DFT results

crystal  symmetry  functional  Im ε$_{inter}$ at ħω = 0.5 eV  Im ε$_{inter}$ at ħω = 0.75 eV  Im ε$_{inter}$ at ħω = 1 eV  Im ε$_{inter}$ at ħω = 1.25 eV  Im ε$_{inter}$ at ħω = 1.5 eV  Im ε$_{inter}$ at ħω = 2 eV
LaPdSnGe  Cmcm  r²SCAN  37  27  24  18  18  16